DFT results

formula; system; method; remark; ΔE_seg, 5th atomic layer → threefold outermost-layer site (< 0 if favourable) [eV]
clean InN(0001)-(2×2) with In adatoms; neutral B atom on In's site, 1.30 nm² cell; HSE06-D3(BJ)//r2SCAN+rVV10; r2SCAN+rVV10 missed its lab check; -1.33
clean InN(0001)-(2×2) with In adatoms; neutral Sn atom on In's site, 1.30 nm² cell; RPBE//r2SCAN+rVV10; "r2SCAN+rVV10 missed its lab check; its electronic state is in doubt; the polar slab has an unscreened field"; 0.15